Computed values

crystal	case	theory	remark	Si vib. freq. (fixed host, min. of 3 modes) [cm^-1]	second lowest of the three Si normal-mode frequencies in a rigid host [cm^-1]	largest of the three silicon vibration frequencies in the rigid-lattice approximation [cm^-1]
silicon interstitial in the subsurface region of Pt(111)	2.1 silicon atoms per nm², in the most stable of the sites lying up to 2.15 Å under the surface	rev-vdW-DF2	metastable, as a structure with a displaced host atom lies lower	352	357	448